Calculated properties

PBEsol gives the band of the antisymmetric Hf-Cl stretch of Cl bonded to Hf (one mode per cell) at the reacting site after the step Sn-O-H* + HfCl4 → Sn-O-HfCl3* + HCl (earlier: SnCl4 binds at O-H and loses Cl as HCl, then H2O replaces the grafted group's Cl with OH, releasing HCl (three times)) on α-cristobalite SiO2(101) surface with 4.9 single silanol groups per nm² (simulation cell of 1.6 nm²) (remark: the product may have lower forms) a mean length of the bonds involved in the stretch of 2.389 angstrom.